InAg7 (Fm-3m, No. 225); vdW-DF-C09; bulk modulus: 109 GPa
SrGeF (R-3m, No. 166), sheared by +6.75% between the [1-100] and [11-20] axes; GGA-PBEsol; theoretical smallest direct gap: 0.444 eV
YPd2Zn3 (P6/mmm), on the lattice of YPd2Al3; WC; theoretical band gap: 0.00 eV
NbSi6C3Ge4 (R3m, No. 160); GGA-PBEsol; volume: 16.3 Å³/atom
H2Mg2O3 (P-3m1); BEEF-vdW; volume: 9.3 Å³/atom
In5Al3Pd2Ce (Cm, No. 8), ε_biax = +3% in the (100) plane, all other strains zero; HSE; magnetic moment: 0.09 μB/atom
GdAg2In (P4/mmm), P4/mmm order with 67% unlike pairs; HSE; theoretical band gap: 0.00 eV
Ru2AgCu3 (Amm2), +1.5% uniaxial strain along [001]; HISS; theoretical band gap: 0.00 eV
Ni6Al5Ga (Cmmm); HSE; formation energy: -0.68 eV/atom
Ni8Pt2Fe (C2/m, No. 12); SevenNet-0 (machine-learned potential); formation energy: 0.01 eV/atom
SnCu8Ge (P422, No. 89), ε_[110] = -0.5%, uniaxial; r²SCAN; lattice constant a: 4.869 Å; lattice constant c: 5.920 Å; density: 8.278 g/cm³; mean distance to the nearest neighbour: 2.431 Å; shortest distance from Cu to its first shell of neighbours: 2.387 Å; longest distance from Cu to its first shell of neighbours: 2.764 Å
UBC (Cmcm), +1.6% biaxial strain in the (001) plane; r²SCAN; density of states within about 0.2 eV of the Fermi level: 1.175 states/eV per atom; energy relative to the unstrained cell: 8.759 meV/atom; mean in-plane stress, positive in tension: 7.050 GPa
Sn5Pb4Si3 (P3m1), at 2 GPa; PET-OMat-S (machine-learned potential); volume: 32.7 Å³/atom
NiRhV2 (P4/mmm, No. 123); HISS; lowest optical phonon at the zone centre (negative if imaginary): 113.3 cm⁻¹
IrTa2 (I4/mmm, No. 139), ε_[001] = -2%, uniaxial; GGA-PBEsol; density of states within about 0.2 eV of the Fermi level: 1.002 states/eV per atom; mean Fermi velocity: 3.441 10⁵ m/s; energy relative to the unstrained cell: 5.076 meV/atom; uniaxial stress, positive in tension: -4.306 GPa
Sr2Si3 (Cmcm, No. 63); PET-OMat-S (machine-learned potential) (remark: without LO-TO splitting); highest zone-center phonon: 444 cm-1
Ca3SnO5 (I4/mcm); r²SCAN; formation energy: -2.55 eV/atom
Cs2SrClI3 (Immm); BEEF-vdW; theoretical band gap: 3.84 eV
CrMg3O6 (R3, No. 146), fixed Mg3MoO6 cell; HSE; theoretical band gap: 2.08 eV
Mn2ThSi2 (I4/mmm, No. 139), ↑↑ spin arrangement; r²SCAN; magnetic moment: 0.87 μB/atom
Fe2PdB (Cmcm, No. 63); GGA-PBEsol; magnetic moment: 1.07 μB/atom
AlNaSiO4 (I-4, No. 82); LDA; theoretical smallest direct gap: 4.790 eV
SnSi5 (P3m1, No. 156); GFN1-xTB (tight binding); elastic constant C44: 25.71 GPa; Poisson's ratio (Hill average): 0.305; Vickers hardness (empirical estimate): 4.923 GPa; longitudinal speed of sound in a polycrystal: 6.173 km/s; transverse speed of sound in a polycrystal: 3.271 km/s; elastic Debye temperature: 379.8 K
Zn5CdS5Se (P3m1, No. 156); GGA-PBEsol; formation energy: -0.74 eV/atom